compound & symmetry & system & measured & functional & remark & result \\
\hline
rhombohedral Ta7Mo (11-20) surface & R-3m, No. 166 & d_slab = 4.6 Å & - & r2SCAN & doubtful & electronic DOS in a window of about ±0.2 eV centered on the Fermi energy 1.295 states/eV per atom \\
tetragonal CuAl7 & P4/mmm, No. 123 & manganese dopant on a copper site, 1 out of 8 & - & LDA & doubtful & net magnetic moment of the simulation cell (spin only) 0.000 μ_B \\
monoclinic Pb2Sn4S3Se3 (110) surface & P2/m, No. 10 & d_slab = 3.6 Å & - & PBEsol & - & theoretical VBM–CBM gap 0.41 eV \\
monoclinic WMo2S6 & Cm, No. 8 & nanosheet, 2-layer & - & rev-vdW-DF2 & doubtful & conduction band minimum below the vacuum level 4.52 eV \\
monoclinic TaMoSiC3 & Cm, No. 8 & - & - & r2SCAN & - & volume 12.4 Å3/atom \\
orthorhombic Nb3Ru (001) surface & Cmcm, No. 63 & d_slab = 9.0 Å & - & LDA & doubtful: it includes the strain energy of another functional's geometry & surface energy σ 2.86 J/m2 \\
L12 TiIr3 & Pm-3m & Y substituting for Ti, 1 in 8 & - & r2SCAN & - & substitutional energy 1.60 eV \\
tetragonal WO3 (tungstia) & P-42_1m, No. 113 & - & WO3 (phase not stated): band gap 2.8 eV (orthorhombic) & LDA & - & theoretical width of the largest electronic gap close to E_F 1.095 eV; theoretical energy gap between occupied and unoccupied states 1.095 eV \\
LiAlO2 & I41/amd & (110) surface, 8.2 Å film & - & HSE06 & - & mean nearest-neighbour distance 1.838 Å; height difference between the highest and lowest nuclei in the film 6.960 Å; smallest interatomic separation 1.741 Å \\
CaRhSn2 & Cmcm & (001) surface, 7.5 Å film & - & SCAN+rVV10 & doubtful: it includes the strain energy of another functional's geometry & surface energy σ 1.13 J/m2 \\
orthorhombic Ta4Nb2MoWCo4 & Amm2, No. 38 & - & - & r2SCAN & - & average distance d_avg from W to the 15 nearest atoms 2.948 Å \\
BaLaAu4 & I-4m2 & Zn substituting for Au (site 1 of 2), 1 in 20 & - & BEEF-vdW & - & electronic DOS in a window of about ±0.4 eV centered on the Fermi energy 0.587 states/eV per atom \\
hexagonal MgCu6Al & P-6m2, No. 187 & mercury dopant on an aluminum site, 1 out of 6 & - & HSE03 & - & electronic DOS in a window of about ±0.4 eV centered on the Fermi energy 0.250 states/eV per atom \\
triclinic ScSbSe2Te & P1, No. 1 & chlorine dopant on a tellurium site (next to 2 Sb and 1 Sc), 1 out of 6 & - & r²SCAN+D3(BJ)-ATM & - & theoretical width of the largest electronic gap close to E_F 0.621 eV; theoretical energy gap between occupied and unoccupied states 0.000 eV \\
rhombohedral ordered Mg0.5Cd0.5Te (11-20) surface & R3m, No. 160 & d_slab = 11.4 Å & - & mBEEF & - & IP 5.90 eV \\
monoclinic NiAl2 (100) surface & C2/m, No. 12 & d_slab = 12.8 Å & - & r2SCAN & - & surface energy σ 1.16 J/m2 \\